ordered K₀.₅Na₀.₅SnBi in P4mm was studied in DFT-PBEsol, where its mean density of states in a window of roughly ±0.2 eV centred on EF equals 0.451 states/eV per atom. SrP4 in P21/c was studied in r²SCAN+D4, where its harmonic mean of the directional hole effective masses equals 0.454 m_0. Within GFN1-xTB (tight binding), ordered ZrSe₀.₅S₀.₅ in Imma (remark: doubtful: it relaxed to a cell whose proportions differ from the given one's by over 8%; without LO-TO splitting) is found to have an ω_max(Γ) of 194 cm-1. Within rVV10, CaLaIn₄ in Imm2 (-3% [100] uniaxial strain) is found to have a mean density of states in a window of roughly ±0.2 eV centred on EF of 0.562 states/eV per atom. CaLaNi in Cmcm was studied in DFT-HSE06, where its lowest zone-centre optic mode frequency (negative when imaginary) equals 47.86 cm-1. Hf3TiC4 in I4/mmm was studied in DFT (LDA) (remark: doubtful: it includes the strain energy of another functional's geometry), where its E_form equals -0.94 eV/atom. Within DFT-HSE06, AlInGa4P2As4 in C222 is found to have a ρ of 4.731 g/cm³, a mean distance to the closest neighbouring atom of 2.437 angstrom, an a of 5.672 angstrom, a unit cell dimension b of 17.07 angstrom, a c lattice constant of 5.671 angstrom and an average distance d_avg from In to the 4 nearest atoms of 2.593 angstrom. Within rev-vdW-DF2, In5PAs4 in I-4m2 is found to have a mean atomic volume of 29.0 A^3/atom. Within DFT-r2SCAN, Ga₃NAs₂ in P3m1 ((101̄0) plane strained biaxially by -1.2%) is found to have a mean density of states in a window of roughly ±0.2 eV centred on EF of 0.070 states/eV per atom, a strain energy Es of 2.320 meV/atom and a mean in-plane stress (negative in compression) of -1.702 GPa. ScHf₂Cu₃ in P4/mmm was studied in PET-OMAD-S (machine-learned potential), where its bulk elastic modulus equals 110 GPa. Within AM05, SrAgIn in Imm2 is found to have a calculated VBM–CBM gap of 0.00 eV. TaTi₃CN in Imm2 was studied in DFT-PBEsol, where its lowest zone-centre optic mode frequency (negative when imaginary) equals 159.0 cm-1.